Computed values

Formula, Space group, Case, Method, Remark, Result
CdMgS2(010), #26, d_slab = 21.1 Å, r²SCAN+D3(BJ)-ATM, -, valence band maximum below the vacuum level 6.6 eV
W4Co8Ni3Pt, I4/mmm, -, MACE-MPA-0 (machine-learned potential), -, formation enthalpy 0.0 eV per atom
Ni6Pd6Fe2CoMn, #107, -, PBEsol, -, formation enthalpy 0.0 eV per atom
HfZrO, P3m1, "(11-20) surface, 8.1 Å film", HSE06, -, calculated band gap 0.0 eV
Al3CuNd, #107, -, PBEsol+U+SOC, -, average DOS within approximately ±0.2 eV of the Fermi level 0.265 states/eV per atom; largest on-site spin moment 2.833 Bohr magnetons; highest atom-resolved orbital moment m_L in absolute value 2.082 Bohr magnetons
ZnSrC2N4, #11, "neutral V_Sr center, 32-atom simulation cell", rVV10, doubtful, net magnetic moment of the simulation cell (spin only) 0.444 Bohr magnetons; largest on-site spin moment 0.093 Bohr magnetons
Ru5W, -, "(10-10) film, thickness ≈ 8 Å, indexed as {11-20} in the underlying hexagonal cell", HSE06, -, calculated band gap 0.0 eV
Mo3W5, #25, "neutral V_Mo center (next to 2 Mo and 6 W), 32-atom simulation cell", HSE06, -, average DOS within approximately ±0.4 eV of the Fermi level 0.386 states/eV per atom
RhRu5(10-10), #155, d_slab = 8.1 Å, PBEsol, -, surface energy γ 3.7 J/m2
BiScO4(001), #13, d_slab = 5.3 Å, HSE06, -, calculated minimum direct energy gap 2.401 eV
VTaN, #156, -, PET-OMat-S (machine-learned potential), -, lowest Γ-point phonon frequency excluding acoustic modes (imaginary reported as negative) 127.5 1/cm
Au2Ho(001), #139, d_slab = 9.0 Å, HSE06, -, E_vac − E_F 4.7 eV